Relaxed structures from a DFT study of Si on As's site next to Si on B's site in BAs (F-43m)

They can include metastable forms, forms that only their symmetry keeps from distorting, and reference structures, such as a clean host or a free molecule. Many lattices were held, and may come from another functional. Learned potentials proposed many of the starting structures, and made any amorphous part.

A supercell with the defect (107 As, 107 B and 2 Si atoms), relaxed in r2SCAN:
216
Lattice="0 14.3535 0 -14.3535 0 0 0 0 14.3535" pbc="T T T"
B -11.96 2.394 0.002
B -9.567 4.784 -0.001
B -7.176 7.175 -0.001
B -4.786 9.569 0.002
As -13.048 10.658 1.098
Si -1.342 13.302 1.051
As -13.167 1.198 1.187
As -8.37 1.198 1.195
As -3.607 1.214 1.201
As -10.763 3.591 1.195
As -5.987 3.594 1.195
As -1.198 3.588 1.194
As -13.158 5.977 1.194
As -8.367 5.975 1.195
As -3.591 5.978 1.195
As -10.741 8.348 1.194
As -5.983 8.371 1.194
As -1.197 8.365 1.195
As -8.37 10.764 1.194
As -3.591 10.775 1.188
As -10.759 13.158 1.195
As -5.98 13.159 1.194
Si -0.049 12.009 2.344
B -11.93 0.038 2.386
B -7.175 0.002 2.391
B -2.411 0.02 2.375
B -9.557 2.405 2.39
B -4.798 2.406 2.388
B 0 2.394 2.392
B -11.959 4.784 2.392
B -7.177 4.785 2.391
B -2.393 4.784 2.391
B -9.555 7.163 2.393
B -4.797 7.165 2.39
B 0 7.171 2.391
B -11.923 9.531 2.397
B -2.428 9.538 2.386
B -7.176 9.568 2.392
B -9.563 11.962 2.391
B -4.786 11.962 2.392
As -10.744 1.219 3.589
As -5.981 1.198 3.588
As -1.205 1.198 3.579
As -13.158 3.589 3.588
As -8.369 3.593 3.589
As -3.591 3.588 3.588
As -10.762 5.976 3.589
As -5.985 5.975 3.589
As -1.198 5.978 3.589
As -13.157 8.362 3.59
As -8.37 8.37 3.589
As -3.611 8.352 3.59
As -10.755 10.763 3.59
As -5.981 10.766 3.588
As -8.37 13.159 3.589
As -3.591 13.166 3.579
As -1.297 10.656 3.698
As -13.048 13.256 3.696
B -9.562 0.003 4.786
B -0.005 0.037 4.815
B -11.959 2.399 4.786
B -7.176 2.393 4.785
B -2.389 2.394 4.785
B -9.567 4.785 4.786
B -4.785 4.784 4.785
B 0 4.784 4.786
B -11.958 7.173 4.787
B -7.176 7.175 4.786
B -2.395 7.171 4.786
B -14.349 9.531 4.823
B -9.564 9.566 4.787
B -4.791 9.567 4.786
B -11.924 11.956 4.822
B -7.176 11.961 4.785
B -2.428 11.967 4.815
B -4.786 14.351 4.785
As -13.157 1.218 6.003
As -8.369 1.199 5.984
As -3.589 1.196 5.979
As -10.763 3.591 5.982
As -5.981 3.588 5.982
As -1.198 3.59 5.983
As -13.157 5.977 5.984
As -8.372 5.98 5.982
As -3.591 5.977 5.983
As -1.198 8.347 6.006
As -10.764 8.371 5.982
As -5.984 8.37 5.983
As -13.157 10.763 5.991
As -8.37 10.764 5.983
As -3.611 10.764 6.001
As -10.741 13.159 6.006
As -5.983 13.159 5.983
As -1.197 13.158 5.988
B -11.959 0.003 7.183
B -7.176 0.001 7.178
B -2.394 0.003 7.179
B -9.568 2.393 7.177
B -4.784 2.392 7.176
B -0.002 2.405 7.189
B -11.96 4.784 7.178
B -7.176 4.784 7.177
B -2.393 4.785 7.178
B -14.352 7.163 7.191
B -9.568 7.176 7.177
B -4.785 7.176 7.177
B -11.958 9.566 7.181
B -7.176 9.568 7.179
B -2.395 9.567 7.183
B -9.555 11.96 7.19
B -4.797 11.963 7.189
B 0 11.962 7.182
As -10.763 1.198 8.376
As -5.981 1.197 8.372
As -1.197 1.198 8.375
As -13.158 3.592 8.378
As -8.372 3.588 8.373
As -3.59 3.588 8.373
As -10.764 5.98 8.373
As -5.982 5.98 8.373
As -1.197 5.975 8.378
As -13.157 8.37 8.376
As -8.372 8.371 8.373
As -3.591 8.37 8.376
As -10.762 10.764 8.377
As -5.985 10.764 8.378
As -1.198 10.764 8.376
As -13.158 13.159 8.376
As -8.367 13.159 8.378
As -3.591 13.158 8.375
B -9.567 0.001 9.569
B -4.786 0.002 9.568
B -0.001 0.002 9.57
B -11.961 2.393 9.57
B -7.177 2.393 9.569
B -2.394 2.394 9.568
B -9.568 4.784 9.569
B -4.785 4.785 9.569
B -0.001 4.785 9.568
B -11.96 7.175 9.569
B -7.176 7.176 9.569
B -2.393 7.175 9.569
B -9.567 9.567 9.569
B -4.785 9.569 9.57
B 0 9.568 9.569
B -11.959 11.961 9.569
B -7.177 11.962 9.568
B -2.393 11.963 9.57
As -13.158 1.198 10.765
As -8.373 1.197 10.765
As -3.591 1.198 10.763
As -10.765 3.588 10.766
As -5.981 3.588 10.765
As -1.198 3.595 10.759
As -13.158 5.975 10.761
As -8.372 5.98 10.765
As -3.59 5.98 10.765
As -10.763 8.371 10.763
As -5.981 8.372 10.766
As -1.198 8.37 10.763
As -13.158 10.766 10.765
As -8.368 10.764 10.76
As -3.591 10.765 10.765
As -10.763 13.158 10.763
As -5.987 13.158 10.759
As -1.198 13.159 10.766
B -0.003 2.406 11.947
B -0.001 7.164 11.948
B -9.557 11.964 11.949
B -4.798 11.965 11.947
B -7.177 0.003 11.959
B -2.396 0.004 11.958
B -9.569 2.392 11.961
B -4.786 2.393 11.96
B -11.961 4.783 11.96
B -7.177 4.785 11.961
B -2.394 4.785 11.959
B -9.568 7.176 11.96
B -4.784 7.177 11.961
B -11.959 9.567 11.955
B -7.175 9.569 11.96
B -2.389 9.568 11.959
B 0 11.961 11.96
B -11.96 14.351 11.959
As -1.191 1.215 13.138
As -13.157 8.351 13.135
As -10.744 10.764 13.135
As -3.607 13.153 13.139
As -10.767 1.196 13.157
As -5.983 1.197 13.156
As -13.158 3.588 13.156
As -8.373 3.588 13.157
As -3.591 3.59 13.155
As -10.763 5.977 13.155
As -5.981 5.981 13.157
As -1.197 5.978 13.156
As -8.369 8.37 13.155
As -3.589 8.374 13.157
As -5.981 10.765 13.156
As -1.205 10.774 13.156
As -13.167 13.166 13.155
As -8.37 13.159 13.155
B -4.788 0.005 14.349
B -0.016 0.019 14.334
B -2.396 2.396 14.349
B -0.005 9.538 14.317
B -11.93 11.968 14.316
B -2.411 11.978 14.333
B -9.566 0.003 14.35
B -7.177 2.395 14.351
B -4.786 4.785 14.351
B -0.001 4.784 14.352
B -11.959 7.17 14.35
B -2.394 7.175 14.351
B -9.562 9.567 14.35
B -7.175 11.963 14.352
